Task: estimate the BEEF-vdW result for Fe2CoGe in F-43m.
Answer: C12 158.5 GPa, C44 123.4 GPa, largest local spin magnetic moment μ_spin 2.674 Bohr magnetons, Poisson's ratio ν_H in the Hill approximation 0.315, longitudinal acoustic velocity (polycrystalline average) 5.798 km/s and isotropic aggregate V_S 3.016 km/s

Q: What does WC give for SbInF6 in R-3, #148?
A: The C12 is 13.48 GPa.

Q: What does PBEsol give for Ti2MoCr in Fm-3m (remark: not the ground state)?
A: The C12 is 110.3 GPa, the C44 is 35.30 GPa, the largest local spin magnetic moment μ_spin is 1.594 Bohr magnetons, the Poisson's ratio ν_H in the Hill approximation is 0.369, the longitudinal acoustic velocity (polycrystalline average) is 5.434 km/s and the isotropic aggregate V_S is 2.478 km/s.

Q: What does rVV10 give for MnTeF in P3m1, #156 (remark: not the ground state)?
A: The C12 is 51.72 GPa, the C13 is 20.16 GPa, the C33 is 32.43 GPa, the C44 is 3.74 GPa, the largest local spin magnetic moment μ_spin is 3.890 Bohr magnetons and the Poisson's ratio ν_H in the Hill approximation is 0.401.

Task: estimate the PBEsol result for LaCo2Ag in P4/mmm.
Answer: C12 87.12 GPa, C13 85.66 GPa, C33 127.3 GPa, C44 49.14 GPa, largest local spin magnetic moment μ_spin 0.797 Bohr magnetons and Poisson's ratio ν_H in the Hill approximation 0.330

Task: estimate the PBEsol result for Sr2CoCu intermetallic in R3m, #160.
Answer: C12 24.27 GPa, C13 8.74 GPa, C33 34.68 GPa, C44 4.79 GPa, largest local spin magnetic moment μ_spin 0.362 Bohr magnetons and Poisson's ratio ν_H in the Hill approximation 0.302

Task: estimate the optPBE-vdW result for HfCo2Cu intermetallic in P4/mmm, #123.
Answer: C12 122.2 GPa, C13 140.0 GPa, C33 240.9 GPa, C44 107.3 GPa, largest local spin magnetic moment μ_spin 0.421 Bohr magnetons and Poisson's ratio ν_H in the Hill approximation 0.295

Q: What does PBEsol give for HfRh2Co intermetallic in P4/mmm, #123?
A: The C12 is 159.7 GPa, the C13 is 191.8 GPa, the C33 is 342.8 GPa, the C44 is 151.7 GPa, the largest local spin magnetic moment μ_spin is 0.477 Bohr magnetons and the Poisson's ratio ν_H in the Hill approximation is 0.287.